Simulation summary

Ga2O7SiSr2 (P2_1, monoclinic), evaluated at temperature T = 300 K by r²SCAN => single-grain lattice thermal conductivity κl (a axis, 100 nm grain) 1.7 W/(m·K), κL along b in a single 100 nm grain 1.9 W/(m·K), lattice thermal conductivity along the c axis within a single 100 nm grain 1.8 W/(m·K)
Ba3Ca2N6Si2 (C2/c, monoclinic), evaluated at temperature T = 300 K by r²SCAN => single-grain lattice thermal conductivity κl (a axis, 100 nm grain) 2.1 W/(m·K), κL along b in a single 100 nm grain 1.7 W/(m·K), lattice thermal conductivity along the c axis within a single 100 nm grain 2.0 W/(m·K)
BaLaCuS3 (Pnma), at 600 K by r2SCAN+rVV10 => single-grain lattice thermal conductivity κl (a axis, 100 nm grain) 0.76 W/(m·K), κL along b in a single 100 nm grain 1.2 W/(m·K), lattice thermal conductivity along the c axis within a single 100 nm grain 0.64 W/(m·K)
AlFeIn2O6 (R3, rhombohedral), evaluated at temperature T = 600 K by r2SCAN+U => single-grain lattice thermal conductivity κl (a axis, 100 nm grain) 3.5 W/(m·K), κL along b in a single 100 nm grain 3.5 W/(m·K), lattice thermal conductivity along the c axis within a single 100 nm grain 3.4 W/(m·K)